The (110) surface of Fr2ScAgCl6 in Fm-3m (11.0 Å film) was studied in hybrid DFT (HSE06), where its γ_surf equals 0.17 J/m2.
A (100)-oriented surface of Y2Ni2Sn in P4/mbm (t_film = 10.9 Å) was studied in MS-B86bl (remark: doubtful: it includes the strain energy of another functional's geometry), where its γ_surf equals 1.34 J/m2.
A (11-20)-oriented surface of Ge9C in R3m (t_film = 3.9 Å) was studied in DFT (LDA) (remark: doubtful: it includes the strain energy of another functional's geometry), where its γ_surf equals 0.77 J/m2.
A (100)-oriented surface of Mg2Pd5Al in Pbam (t_film = 10.8 Å) was studied in DFT (r2SCAN), where its γ_surf equals 1.62 J/m2.
A (0001)-oriented surface of Nb2W5 in R-3m (t_film = 12.9 Å) was studied in DFT (PBEsol), where its γ_surf equals 3.73 J/m2.
Within DFT (r2SCAN), a (010)-oriented surface of Ti5In in Cmmm (t_film = 12.5 Å) is found to have a γ_surf of 2.22 J/m2.
Within SOGGA, a (110)-oriented surface of Cd4SnS5 in I4/mmm (t_film = 10.9 Å) (remark: doubtful: it includes the strain energy of another functional's geometry) is found to have a γ_surf of 0.35 J/m2.
A (10-11)-oriented surface of PdNi2 in P-3m1 (t_film = 8.8 Å) was studied in r2SCAN+rVV10 (remark: doubtful: it includes the strain energy of another functional's geometry), where its γ_surf equals 2.25 J/m2.
A (010)-oriented surface of In4NP2As in Cm (t_film = 10.1 Å) was studied in hybrid DFT (HSE06) (remark: doubtful: it includes the strain energy of another functional's geometry), where its γ_surf equals 0.52 J/m2.
Within HSE03, a (100)-oriented surface of BaNiRuGe2 in I-4m2 (t_film = 6.1 Å) (remark: doubtful: it includes the strain energy of another functional's geometry) is found to have a γ_surf of 1.21 J/m2.
A (100)-oriented surface of CsCuF3 in I4/mcm (t_film = 12.9 Å) was studied in DFT (r2SCAN), where its γ_surf equals 0.29 J/m2.
Within DFT (r2SCAN), a (101)-oriented surface of IrNiCu4 in P4/mmm (t_film = 10.1 Å) is found to have a γ_surf of 2.03 J/m2.
The (110) surface of HfTiMoPd in P4mm (9.1 Å film) was studied in DFT (PBEsol), where its γ_surf equals 2.24 J/m2.
Within WC, the (11-20) surface of Mg2Zn3Se4Te in R3m (6.2 Å film) (remark: doubtful: it includes the strain energy of another functional's geometry) is found to have a γ_surf of 0.46 J/m2.
A (110)-oriented surface of YSc4 in I4/m (t_film = 15.5 Å) was studied in WC (remark: doubtful: it includes the strain energy of another functional's geometry), where its γ_surf equals 1.31 J/m2.
A (100)-oriented surface of PdAg3 in Pmmn (t_film = 4.7 Å) was studied in hybrid DFT (HSE06) (remark: doubtful: it includes the strain energy of another functional's geometry), where its γ_surf equals 0.90 J/m2.
A (10-10)-oriented surface of Y3MnAl3Si2 in P-62m (t_film = 17.7 Å) was studied in DFT (PBEsol) (remark: not the ground state), where its γ_surf equals 1.55 J/m2.
Within hybrid DFT (HSE06), a (10-11)-oriented surface of Y4SeS2 in R-3m (t_film = 16.6 Å) (remark: doubtful: it includes the strain energy of another functional's geometry) is found to have a γ_surf of 1.05 J/m2.
Within PET-MAD-S 1.6 (machine-learned potential), a (001)-oriented surface of Li3Ba2NbN4 in C2/c (t_film = 9.6 Å) is found to have a γ_surf of 0.96 J/m2.
Within DFT (PBEsol), the (10-11) surface of TiCo6Sn6 in P6/mmm (4.0 Å film) is found to have a γ_surf of 1.35 J/m2.
Within DFT (r2SCAN), the (100) surface of MgZn3O4 in C2/m (11.0 Å film) is found to have a γ_surf of 0.79 J/m2.
A (100)-oriented surface of YPt3As in I4mm (t_film = 4.0 Å) was studied in DFT (PBEsol), where its γ_surf equals 1.38 J/m2.
Within DFT (LDA), a (10-11)-oriented surface of KBS2 in R-3c (t_film = 10.7 Å) (remark: doubtful: it includes the strain energy of another functional's geometry) is found to have a γ_surf of 0.21 J/m2.
Within TM, a (100)-oriented surface of Ta2InSe2S2 in Imm2 (t_film = 6.8 Å) (remark: doubtful: it includes the strain energy of another functional's geometry) is found to have a γ_surf of 1.03 J/m2.
A (001)-oriented surface of In2Te in C2/m (t_film = 12.6 Å) was studied in DFT (r2SCAN) (remark: doubtful: it includes the strain energy of another functional's geometry), where its γ_surf equals 0.09 J/m2.
A (010)-oriented surface of Fe4Co in Fmmm (t_film = 7.9 Å) was studied in hybrid DFT (HSE06) (remark: doubtful: it includes the strain energy of another functional's geometry), where its γ_surf equals 2.31 J/m2.
A (010)-oriented surface of Ti2HfMoC4 in C2/m (t_film = 7.7 Å) was studied in PET-OMAD-S (machine-learned potential), where its γ_surf equals 3.38 J/m2.
A (100)-oriented surface of La2Sc2Bi2P in I4/mmm (t_film = 9.7 Å) was studied in DFT (PBEsol), where its γ_surf equals 0.85 J/m2.
Within DFT (LDA), a (001)-oriented surface of CsBF4 in Pnma (t_film = 11.5 Å) (remark: doubtful: it includes the strain energy of another functional's geometry) is found to have a γ_surf of 0.16 J/m2.
Within r2SCAN+SOC, a (100)-oriented surface of ZrIn3 in I4/mmm (t_film = 8.4 Å) is found to have a γ_surf of 1.22 J/m2.
Within DFT (LDA), a (100)-oriented surface of β-RbSiH3 (t_film = 13.8 Å) (remark: doubtful: it includes the strain energy of another functional's geometry) is found to have a γ_surf of 0.21 J/m2.
Within HISS, the (010) surface of Ta6W5Mo in Immm (13.6 Å film) (remark: doubtful: it includes the strain energy of another functional's geometry) is found to have a γ_surf of 3.37 J/m2.